r2SCAN+rVV10 run on unsupported (110) thin film of I41/amd anatase TiO2 with a thickness of 6 metal-atom layers, no adsorbates (remark: not checked against measurements; these methods wrongly put other TiO2 phases below rutile) finished: energy relative to the bulk rutile (P42/mnm) phase = 768.3 meV per cation, energy of the crystal that it was cut from relative to the bulk rutile (P42/mnm) phase = -4.3 meV per cation